DFT results

Crystal	Space group	Case	Method	Remark	Result
orthorhombic AlBiS	No. 36	biaxial ε∥ = -1%, (001) plane	SOGGA	doubtful	strain energy Es 1.465 meV per atom
rhombohedral ZnGaAsS	No. 160	biaxial ε∥ = -1.6%, (0001) plane	PBEsol	-	strain energy Es 6.329 meV per atom; average in-plane stress (tensile positive) -2.719 GPa
tetragonal Ti3Pt4Bi4	No. 121	biaxial ε∥ = +1%, (100) plane	PBEsol	-	strain energy Es 1.656 meV per atom; average in-plane stress (tensile positive) 1.232 GPa
rhombohedral potassium metaniobate	-	-4.5% biaxial strain in (11-20), no Poisson relaxation	r²SCAN	-	strain energy Es 63.97 meV per atom; average in-plane stress (tensile positive) -20.89 GPa
K2NiF4-type Ba2ZrO4	-	uniaxial ε_[001] = +3%, ε⊥ = 0	PET-MAD-S 1.6 (machine-learned potential)	-	strain energy Es 8.253 meV per atom; uniaxial tensile stress (negative in compression) 4.912 GPa
trigonal GaBP2	No. 156	biaxial ε∥ = -1.6%, (11-20) plane	PET-MAD-S 1.6 (machine-learned potential)	-	strain energy Es 7.189 meV per atom; average in-plane stress (tensile positive) -4.720 GPa
α-copper(I) gallium oxide	-	+0.75% uniaxial strain parallel to [11-20]	r²SCAN	-	strain energy Es 0.370 meV per atom; uniaxial tensile stress (negative in compression) 1.612 GPa
tetragonal SmB5C	No. 99	biaxial ε∥ = +0.5%, (001) plane	SevenNet-l3i5 (machine-learned potential)	-	strain energy Es 0.532 meV per atom; average in-plane stress (tensile positive) 1.742 GPa
monoclinic Fe2Pt2PdNi2	No. 12	uniaxial ε_[001] = +1%, ε⊥ = 0	PET-OMat-S (machine-learned potential)	-	strain energy Es 1.180 meV per atom; uniaxial tensile stress (negative in compression) 2.743 GPa
orthorhombic BaCoO2	No. 67	biaxial ε∥ = -0.75%, (010) plane	rigid-ion Morse (force field)	-	strain energy Es 1.149 meV per atom; average in-plane stress (tensile positive) -1.648 GPa
C18H8N4O2	C2/m	-1% uniaxial strain along [100]	rVV10	-	strain energy Es 0.033 meV per atom; uniaxial tensile stress (negative in compression) -0.111 GPa
tetragonal Ag6GeSO8	No. 141	biaxial ε∥ = +0.5%, (001) plane	SevenNet-l3i5 (machine-learned potential)	-	strain energy Es 0.132 meV per atom; average in-plane stress (tensile positive) 0.282 GPa
hexagonal BaFe4O7	No. 176	uniaxial ε_[1-100] = +2.25%, ε⊥ = 0	rigid-ion Morse (force field)	not the ground state	strain energy Es 4.082 meV per atom; uniaxial tensile stress (negative in compression) 4.427 GPa
tetragonal CuAl6	No. 139	biaxial ε∥ = -0.75%, (001) plane	SevenNet-0 (machine-learned potential)	-	strain energy Es 0.611 meV per atom; average in-plane stress (tensile positive) -0.842 GPa
rhombohedral MgPbSSe	No. 160	+1.2% uniaxial strain parallel to [0001]	PBEsol	-	strain energy Es 0.743 meV per atom; uniaxial tensile stress (negative in compression) 0.891 GPa
trigonal ScInAlN3	No. 156	-2.4% uniaxial strain parallel to [0001]	SevenNet-l3i5 (machine-learned potential)	-	strain energy Es 2.815 meV per atom; uniaxial tensile stress (negative in compression) -2.607 GPa
β-dialuminium titanium pentaoxide	-	biaxial ε∥ = +1.2%, (001) plane	SevenNet-0 (machine-learned potential)	-	strain energy Es 3.236 meV per atom; average in-plane stress (tensile positive) 4.072 GPa
chalcopyrite silver thioaluminate	-	[110]–[001] shear strain: +1.5%	r²SCAN	-	strain energy Es 0.361 meV per atom; shear stress σs 0.358 GPa
2H-stannic sulfide	No. 164	[1-100]–[11-20] shear strain: +3.6%	PET-MAD-S 1.6+D3(BJ) (machine-learned potential)	-	strain energy Es 3.860 meV per atom; shear stress σs 1.535 GPa
Mg2Zn3S2Te3	R3m	-3% uniaxial strain along [1-100]	PET-MAD-S 1.6 (machine-learned potential)	-	strain energy Es 4.301 meV per atom; uniaxial tensile stress (negative in compression) -1.756 GPa
orthorhombic W4Ru2CoCu	No. 38	uniaxial ε_[001] = +2%, ε⊥ = 0	PBEsol	doubtful	strain energy Es 7.143 meV per atom
trigonal ordered In0.5Ga0.5As	No. 156	+2.4% biaxial strain in (10-10), no Poisson relaxation	OFR2	-	strain energy Es 12.42 meV per atom; average in-plane stress (tensile positive) 3.325 GPa
tetragonal AgCuHgSnTe4	No. 82	-3% uniaxial strain parallel to [100]	SevenNet-0 (machine-learned potential)	-	strain energy Es 1.485 meV per atom; uniaxial tensile stress (negative in compression) -0.452 GPa
trigonal Pd2AuAgSn4	No. 164	+1% uniaxial strain parallel to [0001]	PBEsol	doubtful	strain energy Es 0.417 meV per atom